{"formula": "triclinic C10H24AlNO", "sg": "P-1, No. 2", "xc": "r2SCAN+rVV10", "nearest neighbours (H–C) [Å]": 1.09, "nearest neighbours (N–C) [Å]": 1.45, "nearest neighbours (N–O) [Å]": 1.45, "nearest neighbours (C–C) [Å]": 1.53, "nearest neighbours (Al–O) [Å]": 1.86}
{"formula": "PdCuZn2", "sg": "Pmmn", "xc": "r2SCAN meta-GGA", "nearest neighbours (Cu–Zn) [Å]": 2.61, "nearest neighbours (Pd–Zn) [Å]": 2.62}
{"formula": "AuGaBrCl3", "sg": "P1", "xc": "r2SCAN+rVV10", "nearest neighbours (Ga–Cl) [Å]": 2.15, "nearest neighbours (Au–Cl) [Å]": 2.32, "nearest neighbours (Ga–Br) [Å]": 2.41}
{"formula": "LiVTe3O12", "sg": "P2", "xc": "r2SCAN meta-GGA", "nearest neighbours (V–O) [Å]": 1.86, "nearest neighbours (Te–O) [Å]": 1.90, "nearest neighbours (Li–O) [Å]": 1.99}
{"formula": "triclinic C10H14CuN4O12", "sg": "P-1, No. 2", "xc": "r2SCAN+rVV10", "nearest neighbours (Cu–N) [Å]": 1.93}
{"formula": "LaNiN3", "sg": "C2/m", "xc": "r2SCAN meta-GGA", "nearest neighbours (N–N) [Å]": 1.15, "nearest neighbours (Ni–N) [Å]": 1.67, "nearest neighbours (La–N) [Å]": 2.41}
{"formula": "tetragonal Ni2MnGa", "sg": "I4/mmm, No. 139", "xc": "r2SCAN meta-GGA", "nearest neighbours (Ni–Ga) [Å]": 2.51, "nearest neighbours (Ni–Mn) [Å]": 2.51}
{"formula": "tetragonal Ra4SrBr10", "sg": "I4/m, No. 87", "xc": "r2SCAN+rVV10", "nearest neighbours (Sr–Br) [Å]": 3.24, "nearest neighbours (Ra–Br) [Å]": 3.37}
{"formula": "orthorhombic YbAgGa2", "sg": "Pnma, No. 62", "xc": "r2SCAN meta-GGA", "nearest neighbours (Ga–Ga) [Å]": 2.60, "nearest neighbours (Ag–Ga) [Å]": 2.70, "nearest neighbours (Yb–Ga) [Å]": 2.99}
{"formula": "tetragonal LiNi4Al3", "sg": "P4/mmm, No. 123", "xc": "r2SCAN meta-GGA", "nearest neighbours (Ni–Al) [Å]": 2.43, "nearest neighbours (Li–Ni) [Å]": 2.46}
{"formula": "orthorhombic Ag2Te", "sg": "P212121, No. 19", "xc": "r2SCAN meta-GGA", "nearest neighbours (Ag–Te) [Å]": 2.84}
{"formula": "ScZr2Zn2", "sg": "P4/mbm", "xc": "r2SCAN meta-GGA", "nearest neighbours (Zn–Zn) [Å]": 2.60, "nearest neighbours (Zr–Zn) [Å]": 2.79, "nearest neighbours (Sc–Zn) [Å]": 3.00}